Computed values

| compound | symmetry | method | result |
|---|---|---|---|
| strontium palladium arsenide Sr$_2$Pd$_2$As | C2/m | r2SCAN+rVV10 | interband ε2 (3 eV) 7.1; interband ε2 (5 eV) 4.4 |
| gamma-brass Pt$_2$Zn$_{11}$ | - | r2SCAN meta-GGA | interband ε2 (3 eV) 19; interband ε2 (5 eV) 6.2 |
| Ba-Mg-Al compound BaMg$_9$Al$_3$ | C2/m | r2SCAN meta-GGA | interband ε2 (3 eV) 7.0; interband ε2 (5 eV) 1.7 |
| SrIrZn | Imma | r2SCAN meta-GGA | interband ε2 (3 eV) 9.6; interband ε2 (5 eV) 5.5 |
| Sr-In-Al compound Sr$_2$InAl$_3$ | Cm | r2SCAN meta-GGA | interband ε2 (3 eV) 18; interband ε2 (5 eV) 3.6 |
| MoIr3 | P63/mmc | r2SCAN meta-GGA | interband ε2 (0.5 eV) 60; interband ε2 (0.75 eV) 60; interband ε2 (1 eV) 49; interband ε2 (1.25 eV) 41; interband ε2 (1.5 eV) 36; interband ε2 (2 eV) 39 |
| La-Pd-Pt-Al compound LaPdPtAl | R3m | r2SCAN meta-GGA | interband ε2 (3 eV) 12; interband ε2 (5 eV) 6.6 |
| NbTe3 | Cmcm | r2SCAN+rVV10 | interband ε2 (3 eV) 15; interband ε2 (5 eV) 9.3 |
| niobium sulfide NbS | Pnma | r2SCAN meta-GGA | interband ε2 (3 eV) 15; interband ε2 (5 eV) 7.5 |
| MAX-phase Ti$_2$GaC | - | r2SCAN meta-GGA | interband ε2 (0.5 eV) 26; interband ε2 (0.75 eV) 28; interband ε2 (1 eV) 21; interband ε2 (1.25 eV) 18; interband ε2 (1.5 eV) 20; interband ε2 (2 eV) 20 |
| barium indium antimonide BaIn$_2$Sb$_2$ | R$\bar{3}$m | r2SCAN+rVV10 | interband ε2 (0.5 eV) 2.6; interband ε2 (0.75 eV) 2.4; interband ε2 (1 eV) 2.6; interband ε2 (1.25 eV) 3.2; interband ε2 (1.5 eV) 5.6; interband ε2 (2 eV) 12 |
| La-Zn-Ga compound LaZn$_4$Ga$_2$ | Cmmm | r2SCAN meta-GGA | interband ε2 (0.5 eV) 38; interband ε2 (0.75 eV) 27; interband ε2 (1 eV) 26; interband ε2 (1.25 eV) 29; interband ε2 (1.5 eV) 30; interband ε2 (2 eV) 32 |
| iron tin germanide Fe$_3$Sn$_2$Ge | P6/mmm | r2SCAN meta-GGA | interband ε2 (0.5 eV) 88; interband ε2 (0.75 eV) 54; interband ε2 (1 eV) 39; interband ε2 (1.25 eV) 27; interband ε2 (1.5 eV) 18; interband ε2 (2 eV) 16 |
| Er-Cu-Al compound ErCuAl | P$\bar{6}$2m | r2SCAN meta-GGA | interband ε2 (3 eV) 13; interband ε2 (5 eV) 6.7 |
| Ti-Ni-Pt compound TiNi$_4$Pt | F$\bar{4}$3m | r2SCAN meta-GGA | interband ε2 (0.5 eV) 89; interband ε2 (0.75 eV) 100; interband ε2 (1 eV) 69; interband ε2 (1.25 eV) 43; interband ε2 (1.5 eV) 40; interband ε2 (2 eV) 29 |
| C15 MgZn2 | Fd-3m | r2SCAN meta-GGA | interband ε2 (3 eV) 9.5; interband ε2 (5 eV) 1.8 |